Simulation summary

ZrTaC2 (P4/mmm); DFT-PBEsol; bulk modulus B0: 289 GPa
InGaP2 (P-4m2), on the lattice of InGaAs2; DFT-PBEsol; bulk modulus B0: 42 GPa
LuAl2GaO6 (R3); MACE-MPA-0 (machine-learned potential); bulk modulus B0: 192 GPa
RbAgCl2 (P4/mmm); DFT-PBEsol; bulk modulus B0: 29 GPa
MgZnSi (P-6m2); PET-MAD-S 1.6 (machine-learned potential) (remark: doubtful: it relaxed to a cell whose proportions differ from the given one's by over 8%); bulk modulus B0: 57 GPa
SnOS (P213); PET-OMat-S+D3(BJ) (machine-learned potential); bulk modulus B0: 104 GPa
B2 ZrRh; DFT-PBEsol; bulk modulus B0: 181 GPa
LiAsBr4 (C2/m); r2SCAN+D3(BJ); bulk modulus B0: 18 GPa
Ta6C5 (C2/m); PET-OMat-S (machine-learned potential); bulk modulus B0: 263 GPa
Nb3WNi4Si4 (Pm); MACE-MPA-0 (machine-learned potential); bulk modulus B0: 216 GPa
BaSrF4 (P4/mmm); DFT (LDA); bulk modulus B0: 87 GPa
Ga4AsSb3 (P-43m), in the unit cell of Ga4PSb3; DFT-PBEsol; bulk modulus B0: 63 GPa
VNbN2 (P321); MACE-MPA-0 (machine-learned potential); bulk modulus B0: 275 GPa
Sr2Zn4TlIn (R-3m); PET-OMAD-S (machine-learned potential); bulk modulus B0: 41 GPa
Sn3As4 (P-43m); DFT (LDA); bulk modulus B0: 45 GPa
alpha-quartz SiO2 (P3_221); non-SCC DFTB (tight binding); bulk modulus B0: 25 GPa [observed: bulk modulus = 36.6 GPa (quartz)]
Sr3SnTiO7 (I4mm); rigid-ion Morse (force field); bulk modulus B0: 129 GPa
Mg2Zn3S3Se2 (R3m); PET-MAD-S 1.6 (machine-learned potential); bulk modulus B0: 61 GPa
fcc Pd; DFT-PBE; bulk modulus B0: 169 GPa [observed: bulk modulus = 189 GPa (fcc, 293 K, adiabatic)]
Th2Zn17 (R-3m); MACE-MPA-0 (machine-learned potential); bulk modulus B0: 91 GPa
chloromagnesite (MgCl2); optB88-vdW; bulk modulus B0: 24 GPa
GeSi3 (P2/m); PET-OMAD-S (machine-learned potential); bulk modulus B0: 82 GPa
HfZr3Ti2N6 (Amm2); MACE-MPA-0 (machine-learned potential); bulk modulus B0: 265 GPa
In3P2As (I-4m2); PBE+D4; bulk modulus B0: 61 GPa
Cs2HfBr3I3 (R3m); SevenNet-l3i5 (machine-learned potential); bulk modulus B0: 7 GPa
HfOS (P2_13); DFT-PBEsol; bulk modulus B0: 154 GPa
Ga2AlP3 (P3m1); DFT-PBE; bulk modulus B0: 79 GPa
GeCuPF (P4/mmm); DFT-PBEsol; bulk modulus B0: 96 GPa
Re4Ag (I4/mmm); SevenNet-l3i5 (machine-learned potential); bulk modulus B0: 278 GPa
HfTiC2 (P4/mmm); DFT-PBE; bulk modulus B0: 239 GPa
B2 AuMn (Pm-3m); rVV10 (remark: not the ground state); bulk modulus B0: 112 GPa
BiSbN2Cl2 (Cmmm); SevenNet-l3i5 (machine-learned potential); bulk modulus B0: 89 GPa